HSE predicts that alpha-ZrNBr has a calculated least direct gap of 2.89 eV, a density of 4.28 g/cm³ and an energy above competing phases of 8 meV/atom.

HSE gives Mg$_4$ReN$_5$ (space group I$\bar{4}$) a calculated least direct gap of 3.20 eV.